Compound  Space group  System  Functional  Vacuum work function [eV]
V3Mo2Ru  P4/mmm  (110) face, thickness t = 8.5 Å  r2SCAN  4.64
MgLa3Y2  P4/mmm  (110) face, thickness t = 10.3 Å  TASK  2.43